First-principles data

Q: What does r²SCAN give for the (110) surface plane of PtIr₂O₆ (#136)?
A: The surface energy σ is 1.52 J/m².

Task: estimate the r²SCAN result for the (111) surface plane of LiFeIr₂ (#225).
Answer: surface energy σ 2.38 J/m²

Task: estimate the r²SCAN result for the (101) surface of Sr2Pt (Pnma).
Answer: surface energy σ 0.39 J/m²

Q: What does r²SCAN give for the (110) surface plane of Heusler Co₂HfAl?
A: The surface energy σ is 2.37 J/m².

Q: What does r²SCAN+rVV10 give for the (001) surface of NiTe3 (P2/m) (no spin)?
A: The surface energy σ is 0.32 J/m².

Task: estimate the r²SCAN result for the (0001) surface plane of Sc₃C₂ (#156).
Answer: surface energy σ 1.24 J/m²

Task: estimate the r²SCAN result for the (001) surface plane of In₅Ga₂AlAs₈ (#81).
Answer: surface energy σ 0.82 J/m²

Q: What does PBEsol give for the (001) surface plane of LiZr₂Nb₂Ge₂O (#129)?
A: The surface energy σ is 0.80 J/m².

Task: estimate the r²SCAN result for the (0001) surface of Ta4PtC3 (P63/mmc).
Answer: surface energy σ 2.24 J/m²

Q: What does r²SCAN give for the (001) surface plane of Sc₁₇TaMo₂TcO₃₆ (#1)?
A: The surface energy σ is 0.85 J/m².

Q: What does PBEsol give for the (110) surface plane of Ni₉As₈ (#225) (spin polarisation off)?
A: The surface energy σ is 1.09 J/m².

Q: What does r²SCAN+rVV10 give for the (100) surface of MgGa2I8 (C2/m)?
A: The surface energy σ is 0.14 J/m².

Q: What does r²SCAN give for the (011̄5) surface plane of TiMo₃C₄ (#160)?
A: The surface energy σ is 2.91 J/m².

Task: estimate the r²SCAN+rVV10 result for the (203) surface of GdBi5MnGe5Te15 (Cm).
Answer: surface energy σ 0.42 J/m²

Q: What does r²SCAN give for the (011) surface plane of HfGeO₄ (#14)?
A: The surface energy σ is 1.22 J/m².

Task: estimate the r²SCAN result for the (311) surface plane of half-Heusler HfRhAs (#216) (remark: may be polar).
Answer: surface energy σ 2.05 J/m²

Q: What does r²SCAN give for the (010) surface plane of YZn₂ (#74)?
A: The surface energy σ is 1.35 J/m².

Q: What does LDA give for the (100) surface of Mg15BeO16 (F-43m) (remark: perhaps lowered by a distortion)?
A: The surface energy σ is 0.60 J/m².

Q: What does r²SCAN+rVV10 give for the (110) surface plane of MnTh₂N₃ (#71)?
A: The surface energy σ is 1.66 J/m².

Q: What does r²SCAN give for the (104) surface plane of Ba₃IrC (#47)?
A: The surface energy σ is 0.48 J/m².

Task: estimate the r²SCAN result for the (112) surface of C16 Zr2Ni (I4/mcm) (no spin).
Answer: surface energy σ 1.95 J/m²

Task: estimate the r²SCAN+rVV10 result for the (0001) surface plane of CsLa₂Y₂Te₅ (#166).
Answer: surface energy σ 0.43 J/m²

Task: estimate the r²SCAN+rVV10 result for the (021) surface of Cs2HfTe3 (Cmcm) (remark: perhaps lowered by a distortion).
Answer: surface energy σ 0.31 J/m²

Q: What does PBEsol give for the (101̄1) surface plane of Ta₂C (#186)?
A: The surface energy σ is 3.26 J/m².

Task: estimate the r²SCAN+D4 result for the (001) surface plane of (C₁₆H₁₇ONTe)(C₁₆H₁₇O₂N) (#1).
Answer: surface energy σ 0.14 J/m²

Task: estimate the r²SCAN result for the (102) surface of MgAl2SnN4 (I-4).
Answer: surface energy σ 2.16 J/m²

Q: What does LDA give for the (101) surface plane of ScGe₂ (#63)?
A: The surface energy σ is 1.38 J/m².

Task: estimate the r²SCAN result for the (110) surface plane of Hf₃NiPt₂ (#62) (spin polarisation off).
Answer: surface energy σ 2.00 J/m²

Q: What does r²SCAN+rVV10 give for the (201̄) surface plane of Sb₃AsS₄Br₄ (#1)?
A: The surface energy σ is 0.21 J/m².

Q: What does r²SCAN+rVV10 give for the (102̄) surface plane of Rb₇Ce₃GdMnS₁₂ (#5)?
A: The surface energy σ is 0.43 J/m².

Task: estimate the r²SCAN result for the (101̄0) surface plane of Na₂RhF₆ (#162).
Answer: surface energy σ 0.32 J/m²

Task: estimate the r²SCAN result for the (101̄0) surface plane of ScTaGe (#189).
Answer: surface energy σ 1.84 J/m²